[HSE06 ΔSCF on r²SCAN+rVV10 geometries] pristine (0001) facet of hexagonal-phase La2O3, Si atom (bonded to N and 3 C; one of 2 alike) of intact adsorbed SiMe3(NHSiMe3), adsorbed at an areal density of 0.83/nm² (remark: not checked against measurements; a little less sure, as it converged slowly): Si 2p3/2 core-electron binding-energy shift relative to Si with N and 3 C neighbours in gas-phase SiMe3(NHSiMe3) = -0.41 eV
[PBEsol ΔSCF on r²SCAN+rVV10 geometries] bare Pt(111), Si atom (in C2H6Si; bonded to 2 C, and to 2 Pt of the surface) of the adsorbed product of the step SiMe3* → SiMe2* + Me* (earlier: SiMe3(NMe2) dissociates at its bond to NMe2), coverage 0.94 per nm² (remark: not checked against measurements; the program warned about the relaxation's electronic state; the product may have lower forms): core-level Si 2p3/2 binding-energy shift (relative to Si bonded to N and 3 C in gaseous SiMe3(NMe2), after adding the adsorbate-free surface's work function) = -0.47 eV
[PBEsol ΔSCF on r²SCAN+rVV10 geometries] clean anatase TiO2(101), Si atom (in H2ISi; bonded to 2 H and I, and to O of the surface) of reacted SiH2I2 (split into H2ISi (on O and Ti) and I (on Ti)), adsorbed at an areal density of 0.86/nm² (remark: not checked against measurements; other products may be lower): Si 2p3/2 binding energy shift with respect to Si bound to 2 H and 2 I atoms in gaseous SiH2I2 = -1.06 eV
[RPBE ΔSCF on r²SCAN+rVV10 geometries] pristine cobalt (0001) substrate, Si atom (in ClHSi; bonded to H and Cl, and to 3 Co of the surface) of reacted SiH3Cl (split into ClH2Si (on Co) and H (on Co)), adsorbed at an areal density of 1.19/nm² (remark: not checked against measurements; other products may be lower): vacuum-referenced Si 2p3/2 BE shift (adsorbate-free substrate's work function added) from the gas-phase SiH3Cl value for Si with bonds to 3 H and Cl = -2.87 eV
[r²SCAN ΔSCF on r²SCAN+rVV10 geometries] β-Si3N4(0001) with 6.0 NH2 and 6.0 NH per nm², Si atom (in C2H7NSi; bonded to H and N, and to N of the surface) of the adsorbed product of the step N-SiH(NMe2)2* + H → N-SiH(NMe2)* + HNMe2 (earlier: SiH(NMe2)3 binds at N-H and loses NMe2 as HNMe2), coverage 0.67 per nm² (remark: not checked against measurements; the product may have lower forms): Si 2p3/2 XPS binding-energy shift relative to Si bonded to H and 3 N in SiH(NMe2)3 vapour = -1.48 eV, initial-state part of the Si 2p3/2 shift (relative to Si bonded to H and 3 N in gaseous SiH(NMe2)3) = -0.16 eV, final-state (screening) part of the Si 2p3/2 shift (relative to Si bonded to H and 3 N in gaseous SiH(NMe2)3) = -1.32 eV
[r²SCAN ΔSCF on r²SCAN+rVV10 geometries] amorphous HfO2 with a surface fluorine density of 6.7 nm⁻², Si atom (bonded to 3 H and N; one of 3 alike) of intact adsorbed trisilylamine, adsorbed at an areal density of 0.84/nm² (remark: not checked against measurements; one small patch, and a learned potential made the glass; the surface is metastable, as it has a lower form): Si 2p3/2 core-level shift (CLS) referenced to Si coordinated by 3 H and N in gas-phase SiH3(NSi2H6) = 0.27 eV, initial-state contribution to the Si 2p3/2 core-level shift relative to Si bonded to 3 H and N in gaseous SiH3(NSi2H6) = 1.42 eV, Si 2p3/2 core-level shift, final-state (screening) term, referenced to Si bound to 3 H and N in gaseous SiH3(NSi2H6) = -1.15 eV